formula	space group	case	theory	result
MnP-type WP	Pnma	(101) surface	RPBE	adsorption energy of O by RPBE -0.71 eV
Na1 O4 Ti1 Y1	Pnma, no. 62	-	r²SCAN	volume 14.2 Å³/atom